{"formula": "N3Ta4", "sg": "I4/mmm, no. 139", "case": "migration of the Ru interstitial, ordered-vacancy NaCl-type structure", "xc": "r2SCAN meta-GGA", "net atomic charge of Ru from Bader analysis, lowest-energy state [e]": -1.42, "μ(Ru) in the lowest-energy state [Bohr magnetons]": 0, "relaxation volume Ω_rel of the lowest-energy state [Å3]": 16.7, "shortest Ru-Ta distance in the lowest-energy state [angstrom]": 2.30}
{"formula": "amorphous In-Zn oxide (In:Zn = 2:1)", "case": "In atom (neighbours O at 2.09, 2.16, 2.19, 2.23 and 2.32 Å; H at 1.87 Å; nearest metal In at 3.00 Å; 1.87 Å from the defect) at interstitial H (charge -1; as H on metal; nearest metals In at 1.9 Å, In at 1.9 Å, In at 2.5 Å, In at 3.1 Å and In at 3.4 Å)", "xc": "LAK on r²SCAN geometries", "remark": "such values missed their lab check, which had only other elements; a learned potential made the glass; the structure isn't a minimum in HSE06; usually not the lowest form at this charge; includes a lasting rearrangement of the glass", "nuclear quadrupole interaction constant C_Q(¹¹⁵In) [MHz]": -168, "quadrupole asymmetry parameter η": 0.73}
{"formula": "α-quartz SiO2(0001) with 9.7 geminal silanols per nm², after 9.7 exchanges per nm² of OH for Cl", "case": "one impact of a neutral 25 eV Ar atom, incident along the normal, on a line that passes 1.93 Å from Cl 0.7 Å above the top and 0.54 Å from O 1.4 Å below the top, slab at 0 K", "xc": "r²SCAN molecular dynamics", "remark": "the total energy wasn't well conserved; one trajectory, not a mean", "maximum Si recoil energy in the slab [eV]": 2.18, "maximum O recoil energy in the slab [eV]": 8.96, "maximum Cl recoil energy in the slab [eV]": 1.13}
{"formula": "Nb4N3", "sg": "I4/mmm", "case": "dissolved Ir, rich limits set by the pure elements or spontaneous vacancies, ignoring other compounds", "xc": "r2SCAN meta-GGA", "remark": "not checked against measurements", "equilibrium activation energy for diffusion by the interstitial mechanism, relative to its most stable site (Nb-rich limit) [eV]": 4.90, "equilibrium activation energy for diffusion by the interstitial mechanism, relative to its most stable site (N-rich limit) [eV]": 6.53}
{"formula": "CHOH* → COH* + H* on the Mo/Si-terminated (110) surface of tetragonal MoSi2", "xc": "optB88-vdW//rev-vdW-DF2", "remark": "the same calculation in rev-vdW-DF2 missed its lab check", "intrinsic activation energy of the surface step, from the adsorbed reactant [eV]": 0.37}
{"formula": "amorphous Ga-Zn oxide (Ga:Zn = 2:1)", "case": "hydroxyl's O at interstitial H (charge +1)", "xc": "r2SCAN meta-GGA", "remark": "such values missed their lab check; a learned potential made the glass; some sites include a lasting rearrangement of the glass", "mean absolute ¹⁷O NQCC (C_Q) for the 8 sites with a first coordination shell of 1 Ga and 2 Zn [MHz]": 5.14}
{"formula": "diffusion of fluorine along the Σ3 (111)[1-10] symmetrical tilt grain boundary in face-centered cubic aluminum", "xc": "r2SCAN meta-GGA", "remark": "this method missed its lab check", "energy of the segregated solute minus that at its most stable site in bulk Al [eV]": -0.06}
{"formula": "monoclinic HfO2", "case": "(Mg_Hf–W_Hf) defect complex, ground-state configuration in each charge state", "xc": "HSE06 hybrid DFT", "remark": "not checked against measurements", "lowest principal elastic dipole moment at charge 0 (positive sign: defect expands the lattice) [eV]": -11.3, "P2 (q = 0), elastic dipole tensor eigenvalue with P1 ≤ P2 ≤ P3 (positive for expansion) [eV]": -7.5, "maximum eigenvalue of the elastic dipole tensor Pij for q = 0 (positive = expansive) [eV]": -6.3}
{"formula": "non-crystalline Ga2O3", "case": "O atom (bonded to 3 Ga; 2.78 Å from the defect) at an O vacancy holding two H (charge 0; as two H on metals; the missing O was bonded to 3 Ga; nearest metals Ga at 1.8 Å, Ga at 1.9 Å, Ga at 2.0 Å, Ga at 2.8 Å and Ga at 3.2 Å)", "xc": "r2SCAN meta-GGA", "remark": "not checked against measurements; a learned potential made the glass; with the core hole its sign may differ", "initial-state O 1s core-level binding energy shift relative to the O average in the defect-free film [eV]": -0.13, "initial-state O 1s core-level binding energy shift relative to the same atom in the defect-free structure [eV]": -0.01}
{"formula": "C on O's site near the interface of amorphous SiO2 on amorphous InGaZnO4", "case": "1.2 Å into the amorphous SiO2 from interface 1", "xc": "HSE06 hybrid DFT", "remark": "one site in one model; shallow levels aren't counted; includes a wider rearrangement of the stack; its depth differs with its charge", "stable charge state q at EF = EV (amorphous InGaZnO4) [e]": 6, "stable charge state at the CBM of amorphous InGaZnO4 [e]": 2}
{"formula": "H-free amorphous silicon oxycarbide with 9 at.% C (Si42C10O64 model)", "case": "reaction Si-O + H2S → Si-SH + H-O of one molecule with one Si-O bond, attack on Si bonded to 3 O and 1 C, cleaving one typical 1.67 Å bond to O that bridges 2 Si at 131°", "xc": "transition-state theory on r²SCAN+rVV10", "remark": "not checked against measurements; the glass is a bond-switching model; other bonds change too; may be several orders of magnitude too high; the highest of 2 saddles; rough, as the saddle's unstable mode wasn't resolved; no tunnelling or back reaction", "base-10 logarithm of the unimolecular rate constant in s⁻¹ for reaction of the pre-reactive complex at 25 °C": -39.7, "log10 of the number of reactions per bond per second at 25 °C when equilibrated with the gas at 1 bar": -39.8}
{"formula": "adsorbed SiCl3CH3 on Co/Si-terminated CoSi2(110)", "xc": "detailed balance with unit sticking on r²SCAN+rVV10//rev-vdW-DF2", "remark": "the same calculation in rev-vdW-DF2 missed its lab check on binding energies", "log10(kd/s⁻¹) for desorption at 200 °C": 11.1, "log10(kd/s⁻¹) for desorption at 300 °C": 11.9, "log10(kd/s⁻¹) for desorption at 400 °C": 12.4}
{"formula": "amorphous Al2O3 on an amorphous InGaZn4O7 substrate", "case": "O atom (bonded to 1 C at 1.24 Å and 1 In at 2.28 Å with an angle of 128°; bonded to the added C; 1.5 Å into the amorphous InGaZn4O7 from the interface) at C on O's site with added H (charge +7; 2.8 Å into the amorphous InGaZn4O7 from the interface) in a stack", "xc": "HSE06 ΔSCF", "remark": "atoms' shifts narrowly missed their lab check; one small model of the interface; includes a wider rearrangement of the stack; an unsure alignment; atoms move off their sites", "O 1s binding energy shift relative to the average inside the defect-free amorphous InGaZn4O7 [eV]": 2.82}
{"formula": "non-crystalline In2O3", "case": "O atom (bonded to 4 In; 3.67 Å from the defect) at interstitial H (charge +1; as a hydroxyl; nearest metals In at 2.6 Å, In at 2.6 Å, In at 2.6 Å, In at 2.7 Å and In at 2.8 Å)", "xc": "r2SCAN meta-GGA", "remark": "such values missed their lab check; a learned potential made the glass", "C_Q(¹⁷O) [MHz]": -1.86, "quadrupole asymmetry parameter η": 0.78}
{"formula": "reaction CO* → C* + O* on Al-terminated γ-TiAl(110) precovered with 17.5 Al per nm²", "case": "surface cell area 1.37 nm²", "xc": "rev-vdW-DF2", "remark": "not checked against measurements", "ΔE_rxn (species adsorbed separately) [eV]": -1.73}
{"formula": "zinc blende InP", "sg": "F-43m, no. 216", "case": "(Be_In–S_P) defect complex, charge 0, atom: In with 3 P at 2.54 to 2.56 Å and 1 S at 2.64 Å, 2.6 Å from the defect", "xc": "r2SCAN meta-GGA", "ground-state partial charge on indium from Bader analysis [e]": 0.88, "In Bader charge variation ΔQ with respect to the perfect lattice [e]": 0.06}